intermetallic TaNb₂W₄Al (space group P4/mmm) (biaxially strained by +2.4% in the (110) plane) was studied in DFT-r2SCAN, where its strain normal to the (110) plane equals -2.611 %.